First-principles data

BaZnGe2Se6 (P1)
functional: HSE06
calculated E<sub>g</sub> (direct): 2.68 eV

BeMoO<sub>4</sub> (beryllium molybdenum oxide) (P6<sub>3</sub>mc)
functional: HSE06
calculated E<sub>gap</sub>: 5.47 eV

CsKGe2I6 (Fm-3m), no spin
functional: r²SCAN
atomic volume: 41.4 Å^3/atom

FePdCl<sub>6</sub> (iron palladium chloride) (C2)
functional: r2SCAN+U+rVV10
remark: the magnetic order is undecided
largest atomic magnetic moment: 3.81 μ_B
volume magnetization μ<sub>0M</sub>: 0.21 T
energy of the lowest non-ferromagnetic order relative to the ferromagnetic state: 0.3 meV per magnetic atom

RbAl<sub>2</sub>I<sub>7</sub> (rubidium aluminum iodide) (Fdd2)
functional: GGA-PBE
calculated E<sub>g</sub> (direct): 3.63 eV

Sb<sub>2</sub>S<sub>3</sub> (P2<sub>1</sub>/m)
functional: r2SCAN+rVV10
calculated E<sub>gap</sub>: 1.30 eV
lab value: Sb2S3 (orthorhombic, Pnma): band gap = 1.7 eV (300 K)

Bi<sub>2</sub>TeO<sub>6</sub> (P2<sub>1</sub>/c)
functional: GGA-PBE
total magnetic moment per atom: 0.00 μB/atom

SrTh<sub>2</sub>I<sub>6</sub> (strontium thorium iodide) (C2/m)
functional: r2SCAN+rVV10
ΔE<sub>f</sub>: -1.42 eV per atom

AgAuBr<sub>4</sub> (silver gold bromide) (C2/c)
functional: r2SCAN+rVV10
ΔE<sub>f</sub>: -0.29 eV per atom

Th<sub>2</sub>Cu<sub>2</sub>ZnGe (thorium copper zinc germanide) (Pmn2<sub>1</sub>)
functional: r²SCAN
bulk modulus K: 100 GPa

hexagonal K<sub>3</sub>Bi (P6<sub>3</sub>/mmc)
functional: r2SCAN+rVV10
calculated E<sub>gap</sub>: 0.44 eV

Ba<sub>2</sub>InTaO<sub>6</sub> (barium indium tantalum oxide) (P4/mmm)
functional: r²SCAN
ΔE<sub>f</sub>: -2.91 eV per atom